According to DFT (r2SCAN), magnesium metastannate (MgSnO3) (Cmcm) has a mean electron effective mass of 0.27 electron masses. According to DFT (PBEsol), ZnMgC (P4/nmm) (1/1 SL) (remark: doubtful) has a mean electron effective mass of 0.32 electron masses. At the DFT (r2SCAN) level, BaSr2TeS2 (Cc) (remark: doubtful) shows a mean electron effective mass of 0.42 electron masses. At the DFT (r2SCAN) level, ordered Sc0.5In0.5N (Pmm2) (3/3 SL) shows a mean electron effective mass of 0.27 electron masses. According to DFT (LDA), AlNaTe2 (P-3m1) has a mean electron effective mass of 0.32 electron masses. According to DFT (r2SCAN), Zn2SiGeP2Sb2 (P1) (1/1 SL) (remark: doubtful) has a mean electron effective mass of 0.34 electron masses. At the hybrid DFT (HSE06) level, α-cristobalite germanium(IV) oxide shows a mean electron effective mass of 0.45 electron masses. According to DFT (PBEsol), wurtzite-derived Zn2PN3 has a mean electron effective mass of 0.33 electron masses. According to DFT (PBEsol), AgLi3H4Se2S2 (P1) (1/1 SL) has a mean electron effective mass of 0.39 electron masses. At the DFT (PBEsol) level, ordered Mg0.5Hg0.5S (I-42d) shows a mean electron effective mass of 0.17 electron masses. At the BEEF-vdW level, Cd2Ag2ScLaP4 (P3m1) (2/2 SL) (remark: doubtful) shows a mean electron effective mass of 0.65 electron masses. According to DFT (r2SCAN), AgYTe2 (P-3m1) has a mean electron effective mass of 0.55 electron masses. According to DFT (r2SCAN), VNbIn2O8 (Amm2) (1/1 SL) has a mean electron effective mass of 2.68 electron masses. At the MS0 level, Zn4TeSSe2 (I-4) (1/1 SL) shows a mean electron effective mass of 0.13 electron masses. At the mBJ level, gallium monophosphide (GaP) (P42/mnm) shows a mean electron effective mass of 0.32 electron masses. When GaP (F-43m) is measured, the electron mass is 0.25 m_e (n-type, cyclotron mass, B along [100], pulsed-field cyclotron resonance). At the DFT (r2SCAN) level, TiKO3 (C2/m) (remark: doubtful) shows a mean electron effective mass of 1.39 electron masses. At the DFT (PBEsol) level, GaRbS2 (Ama2) shows a mean electron effective mass of 0.34 electron masses. According to DFT (LDA), Pd2Lu2Li2SiGe (R3m) (1/1 SL) has a mean electron effective mass of 0.37 electron masses. According to DFT (LDA), AgTlS (P4/nmm) has a mean electron effective mass of 0.16 electron masses. According to DFT (PBEsol), Ga2SSe2 (I41md) has a mean electron effective mass of 0.20 electron masses. According to DFT (r2SCAN), In2SeS (Pmn21) (2 + 2 superlattice) has a mean electron effective mass of 0.30 electron masses. At the DFT (PBEsol) level, Sr2H2O2ClBr (P3m1) shows a mean electron effective mass of 0.37 electron masses. At the TASK level, ordered AlSe0.5S0.5 (Cmmm) (1/1 SL) shows a mean electron effective mass of 0.45 electron masses. According to DFT (r2SCAN), CaMgGeSiN4 (I-4) (1 + 1 superlattice) has a mean electron effective mass of 0.31 electron masses. At the DFT (r2SCAN) level, Pb2MgCaP4 (I-4) (1/1 SL) shows a mean electron effective mass of 0.15 electron masses. At the DFT (r2SCAN) level, MnLi2Br2Cl2 (Cmmm) (1/1 SL) (remark: doubtful) shows a mean electron effective mass of 1.96 electron masses. According to DFT (PBEsol), AuLa2LiO2Te2 (P-4m2) (remark: doubtful) has a mean electron effective mass of 4.44 electron masses. According to hybrid DFT (HSE06), 2H-copper(I) gallium oxide has a mean electron effective mass of 0.46 electron masses. According to DFT (r2SCAN), LaCN2Br (P21/m) has a mean electron effective mass of 1.97 electron masses. According to vdW-DF-C09, ScLuH2Br4 (P-6m2) (1/1 SL) (remark: doubtful) has a mean electron effective mass of 2.14 electron masses. According to DFT (r2SCAN), Mo2MnMgO8 (P-1) (2/2 SL) (remark: not the ground state) has a mean electron effective mass of 1.65 electron masses. At the r2SCAN+D3(BJ) level, Ga2Bi2SeS (Cm) (1 + 1 superlattice) shows a mean electron effective mass of 0.27 electron masses.